DFT results

a single Co adatom on Cu(111) with Cr in a quarter of its top layer was studied in DFT (PBEsol) (remark: the program warned about an electronic state; functionals disagree on its spin; the added element's arrangement is assumed), where its distance to the closest Cr atom at the energetically most favorable site equals 1.93 Å, its z_ad − z_top(clean) at the lowest-energy site equals 1.43 Å, its Bader partial charge at the energetically preferred site equals -0.07 e and its absolute value of the Hirshfeld-projected spin moment on the adatom, most stable site equals 0.37 Bohr magnetons.